* Mo2SeTe3 [Pm], isolated sheet, thickness of 2 layers: r²SCAN+rVV10+SOC (remark: doubtful) work function 4.53 eV
* Ti2Nb2C3N [R-3m], (11-20) surface, 7.7 Å film: hybrid DFT (HSE06) work function 3.66 eV
* BiCoRbCl6(11-20) slab [P312], 10.0 Å thick film: DFT (LDA) work function 5.36 eV
* FeRuLaSi2(100) slab [I-4m2], 8.2 Å thick film: vdW-DF-cx work function 4.12 eV
* BiFeSc4(001) slab [C2/c], 10.3 Å thick film: DFT (r2SCAN) work function 3.24 eV
* GaPdNb(110) slab [I4mm], 10.2 Å thick film: DFT (PBEsol) work function 4.31 eV
* Ga2ZnPt2, thin film exposing the (100) face, film thickness ~14 Å, plane indexed on the ordered lattice, In replacing the outermost Ga atoms: DFT (r2SCAN) work function 4.73 eV
* SrAg4 [I4/mmm], (100) surface, 4.3 Å film: v2-sregTM (remark: doubtful) work function 3.97 eV
* CoIrCaSi2(100) slab [I-4m2], 7.9 Å thick film: DFT (LDA) work function 4.42 eV
* Co2Sc2Si(100) slab [Immm], 5.6 Å thick film: TM work function 3.74 eV
* Pd4Pt5(001) slab [Immm], 5.8 Å thick film: DFT (r2SCAN) work function 5.53 eV
* Hf2N(11-20) slab [P-3m1], 14.4 Å thick film: DFT (r2SCAN) work function 3.14 eV
* Al2Mn(010) slab [Fddd], 3.9 Å thick film: DFT (r2SCAN) (remark: doubtful) work function 4.41 eV
* Mg3Zn2 [Immm], (100) surface, 6.6 Å film: DFT (r2SCAN) work function 3.96 eV
* Sn2PdLa8, thin film exposing the (001) face, around 13 Å in thickness, indices relative to the ordered structure's axes: DFT (PBEsol) work function 3.05 eV
* InZn3Ca4(100) slab [I4/mmm], 7.8 Å thick film: r²SCAN+D3(BJ)-ATM work function 3.29 eV
* V2TiC2(010) slab [Immm], 8.0 Å thick film: DFT (LDA) work function 4.40 eV
* V2PtTe6 [C2/m], isolated sheet, thickness of 2 layers: r²SCAN+D3(BJ) work function 5.09 eV
* Zn4Au3Rh2(0001) slab [P-3m1], 8.2 Å thick film: r²SCAN+SOC work function 4.74 eV
* MoCu2Cl6 [R-3], isolated sheet, thickness of 2 layers: MS-B86bl work function 5.73 eV
* AlNiPdHf(11-20) slab [P-6m2], 4.1 Å thick film: HISS work function 4.38 eV
* ThCr2Si2-type Rh2SrAs2(100) slab, 4.0 Å thick film: r²SCAN+SOC work function 4.55 eV
* RuMo4Nb5(110) slab [P4/mmm], 6.8 Å thick film: hybrid DFT (HSE06) work function 4.72 eV
* CoCu6Al [R-3m], (11-20) surface, 4.0 Å film: DFT (PBEsol) work function 4.75 eV